DFT results

At the PBE+U level, double perovskite La2NiRuO6 shows an E$_f$ of -2.66 eV atom⁻¹.

According to PBE, B2 CoAl (Pm-3m) has a V/N of 11.7 Å3/atom.